DFT results

Q: What does GGA-PBEsol give for Pb2Cd4Se3Te3 (Cm)?
A: The shortest distance from Se to its first shell of neighbours is 2.645 Å and the longest distance from Se to its first shell of neighbours is 2.834 Å.

Task: estimate the HSE06+D3 result for monoclinic arsenic triselenide (As2Se3) (No. 12).
Answer: shortest distance from Se to its first shell of neighbours 2.402 Å and longest distance from Se to its first shell of neighbours 2.861 Å

Task: estimate the r2SCAN+rVV10 result for NbPt2Se4Te2 (Cm).
Answer: shortest distance from Se to its first shell of neighbours 2.444 Å and longest distance from Se to its first shell of neighbours 2.667 Å

Q: What does r²SCAN give for monoclinic Ta2Se3 (No. 11)?
A: The shortest distance from Se to its first shell of neighbours is 2.513 Å and the longest distance from Se to its first shell of neighbours is 3.072 Å.